First-principles data

transition-state theory on RPBE with r2SCAN+rVV10's prefactor run on isolated Co adatom at the B-type step (triangular microfacet) on Cu(111) (remark: the same calculation in r2SCAN+rVV10 missed its lab check on barriers; only a scale, as the barrier is under 3 kT) finished: rate constant k(25 °C) per path for terrace hops = 3.8e+11 s⁻¹, rate constant k(100 °C) per path for terrace hops = 5.3e+11 s⁻¹, rate constant k(250 °C) per path for terrace hops = 7.9e+11 s⁻¹, rate constant k(400 °C) per path for terrace hops = 9.8e+11 s⁻¹
transition-state theory on PBEsol run on single Rh adatom at a B-type step on Rh(111) with Ni in every other edge site (remark: the same calculation in r2SCAN+rVV10 missed its lab check on barriers; functionals disagree on its spin; the added element's arrangement is assumed) finished: rate constant k(25 °C) per path for terrace hops = 7.8e+08 s⁻¹, rate constant k(100 °C) per path for terrace hops = 3.9e+09 s⁻¹, rate constant k(250 °C) per path for terrace hops = 2.4e+10 s⁻¹, rate constant k(400 °C) per path for terrace hops = 6.6e+10 s⁻¹